First-principles data

compound & case & theory & shortest interfacial O–Mo bond, adsorbate O to surface Mo [Å] & d(O–H) in the adsorbate [Å] \\
\hline
OH adsorbed on Mo(110) with a precoverage of 10.7 CO nm⁻² & surface cell area 1.12 nm² & rev-vdW-DF2 & 2.11 & 0.98 \\